Simulation summary

trigonal Pd₃PtP₂Te₆ in No. 164
functional: r2SCAN-L
remark: doubtful: it includes the strain energy of another functional's geometry
ΔH_mix relative to Pd₂PTe₃ (P3̄m1) and Pt₂PTe₃ (P3̄m1): 6.014 meV per atom